Simulation summary

TiSnTe4 [I-4], Al substituting for Sn, 1 in 5 by PBEsol => calculated highest occupied to lowest unoccupied eigenvalue gap 0.000 eV
Ba2Ag2AsSb [P-6m2, hexagonal] by r2SCAN => calculated highest occupied to lowest unoccupied eigenvalue gap 0.096 eV
In7Al28As12S2Sb21 [P1], close pair by BEEF-vdW => calculated highest occupied to lowest unoccupied eigenvalue gap 0.131 eV
Ni2SiO4 spinel, Ni-site W, 12.5% W doping by HSE06 => calculated highest occupied to lowest unoccupied eigenvalue gap 1.138 eV, net spin magnetic moment per cell 16 Bohr magnetons
Ba2UCu2S5 [C2/m, monoclinic] by HISS => calculated highest occupied to lowest unoccupied eigenvalue gap 1.752 eV, largest local magnetic moment (spin contribution) 1.880 Bohr magnetons
HfPtSi [Pnma, orthorhombic], Si-site Sb, 1-in-8 replacement by PBEsol => calculated highest occupied to lowest unoccupied eigenvalue gap 0.000 eV
W3MoS5Te3 [P3m1], neutral S vacancy (site 1 of 5), 36-atom cell by LDA => calculated highest occupied to lowest unoccupied eigenvalue gap 0.000 eV
YMoN3 [Ama2], neutral Mo vacancy, 30-atom cell by PBE0-1/3 => calculated highest occupied to lowest unoccupied eigenvalue gap 2.539 eV, net spin magnetic moment per cell 2 Bohr magnetons, largest local magnetic moment (spin contribution) 0.490 Bohr magnetons
ZnN6 [C2, monoclinic], Zn-site Mo, 12.5% Mo doping by LDA => calculated highest occupied to lowest unoccupied eigenvalue gap 0.470 eV
SrPb2Ti3O9 [Pm, monoclinic], neutral Pb vacancy (site 1 of 2), 30-atom supercell by evGW0@r2SCAN => calculated highest occupied to lowest unoccupied eigenvalue gap 1.773 eV
Li3CeSb2 [P-3m1, trigonal], Li-site Hg (7-fold site), 1-in-27 replacement by PBEsol (remark: doubtful: the moment doesn't fit the electron count, so bands are partly filled on this k-mesh) => calculated highest occupied to lowest unoccupied eigenvalue gap 0.000 eV
In3Ga2AlAs6 [Pmm2, orthorhombic] by optB86b-vdW => calculated highest occupied to lowest unoccupied eigenvalue gap 0.048 eV